DFT results

Crystal, Symmetry, System, Method, Result, measured
intermetallic Zr5In3, -, "(110) slab, about 8 Å thick ({101} on the underlying tetragonal axes), with Sn for the outermost In", DFT (PBEsol), work function Φ 4.10 eV, -
Cs2PtCl4 (cesium platinum chloride), P4/mmm, "Ga on the Pt site (Ga_Pt), 1 in 4", MACE-MPA-0 (machine-learned potential), substitutional energy -0.49 eV, -
intermetallic Au2Zn2In, I4/mmm, "(101) facet, 10.7 Å film", DFT (PBEsol), electronic DOS in a window of about ±0.2 eV centered on the Fermi energy 0.280 states/eV per atom, -
Mg3Ir2Ag, -, "(110) film, about 11 Å thick (on the ordered crystal's own axes)", HSE06 hybrid DFT, electronic DOS in a window of about ±0.2 eV centered on the Fermi energy 0.260 states/eV per atom, -
intermetallic LaIr2Ga2, P4/nmm, -, MS-PBEl, electronic DOS in a window of about ±0.2 eV centered on the Fermi energy 0.444 states/eV per atom, -
ordered W0.625Mo0.375, P4/mmm, -, r2SCAN+rVV10, electronic DOS in a window of about ±0.4 eV centered on the Fermi energy 0.495 states/eV per atom, -
intermetallic IrCo6Ni5, Immm, "(001) facet, 15.7 Å film", r2SCAN meta-GGA, surface energy σ 2.49 J/m², -
BaAl2S4 (barium aluminum sulfide), I422, "(100) facet, 15.3 Å film", HSEsol+SOC, calculated minimum direct band gap 4.453 eV, "bulk BaAl2S4 (cubic, Pa-3): band gap = 4.1 eV"